With G0W0 from r2SCAN, we obtain for Ca3AsCl3 (Pm-3m) (gap: G0W0, wavelength: 589, thickness: 500) a calculated G₀W₀ quasiparticle gap to which the spectrum is aligned of 3.95 eV.

With G0W0 from r2SCAN, we obtain for Sn7HfBa8O24 (I4/mmm) (gap: G0W0, wavelength: 589, thickness: 500) a calculated G₀W₀ quasiparticle gap to which the spectrum is aligned of 3.69 eV.

Calculations on RbB5C (Pm) (gap: G0W0, wavelength: 1550, thickness: 500) with G0W0 from r2SCAN yield a calculated G₀W₀ quasiparticle gap to which the spectrum is aligned of 2.20 eV.

With G0W0 from r2SCAN, we obtain for NaBa3SnSb (Pmn21) (gap: G0W0, wavelength: 1064, thickness: 500) a calculated G₀W₀ quasiparticle gap to which the spectrum is aligned of 0.64 eV and a calculated G₀W₀ quasiparticle band gap of 0.64 eV.